Calculated properties

Q: What does GGA-PBEsol give for Al1 As5 Ga4 (space group No. 82)?
A: The heat of formation is -0.34 eV atom⁻¹.

Q: What does r²SCAN give for Ca1 Cl1 I3 Rb2 (space group No. 71)?
A: The heat of formation is -2.06 eV atom⁻¹.

Q: What does OFR2 give for Ba1 K2 O4 Pt1 (space group No. 119)?
A: The heat of formation is -1.52 eV atom⁻¹.

Task: estimate the SG4 result for Bi1 La1 Rb2 S4 (space group No. 10) (remark: doubtful: it includes the strain energy of another functional's geometry).
Answer: heat of formation -1.29 eV atom⁻¹

Task: estimate the HSE result for CdGaAsTe (space group R3m).
Answer: heat of formation -0.40 eV atom⁻¹

Task: estimate the r²SCAN result for TiNiCu (space group I4mm).
Answer: heat of formation -0.32 eV atom⁻¹

Task: estimate the PET-OMat-S (machine-learned potential) result for Al1 Ga1 In2 Sb4 (space group No. 38).
Answer: heat of formation -0.11 eV atom⁻¹

Task: estimate the HSE result for Ir1 Pt2 Si3 (space group No. 123).
Answer: heat of formation -0.29 eV atom⁻¹

Q: What does GGA-PBEsol give for B5N4P (space group I-4)?
A: The heat of formation is -0.85 eV atom⁻¹.

Q: What does HSE give for MnPb4 (space group Im-3m)?
A: The heat of formation is 0.16 eV atom⁻¹.

Q: What does HSE give for W4NbMo3 (space group Cm)?
A: The heat of formation is -0.06 eV atom⁻¹.

Q: What does r²SCAN give for C3 Ge1 Si3 Sn1 (space group No. 8)?
A: The heat of formation is 0.26 eV atom⁻¹.

Task: estimate the r²SCAN result for Ba2 Ga1 Zn1 (space group No. 123).
Answer: heat of formation -0.26 eV atom⁻¹

Q: What does r²SCAN give for RbFeS2 (space group C2/c)?
A: The heat of formation is -1.08 eV atom⁻¹.

Q: What does rVV10 give for Bi1 S2 Sb3 Te4 (space group No. 6)?
A: The heat of formation is -0.25 eV atom⁻¹.

Q: What does r2SCAN+SOC give for As1 Bi3 La6 Sb2 (space group No. 5) (remark: doubtful: it includes the strain energy of another functional's geometry)?
A: The heat of formation is -1.46 eV atom⁻¹.